{"compound": "interstitial O in a-InGaZnO₄ cooled at a rate of 270 K ps⁻¹", "system": "at a site where it rests at charge 0 as a peroxide ion, with O bonded to In at 2.16 Å, In at 2.19 Å, Zn at 2.37 Å, and O bonded to Zn at 1.96 Å, Zn at 2.06 Å", "method": "HISS", "remark": "a learned potential made the glass; not checked against measurements, and a related check on crystals missed; one site in one model", "(0/2−) transition level below the conduction band [eV]": 1.21, "(0/2−) transition level above the valence band [eV]": 2.21}
{"compound": "HfO₂ with the antipolar Pbca structure", "system": "coherent with the (101) plane of the polar phase at +1% biaxial strain, in its own most stable orientation", "method": "r²SCAN", "remark": "not checked against measurements", "relative energy with respect to the ferroelectric Pca2_1 film [meV per formula unit]": -11.7}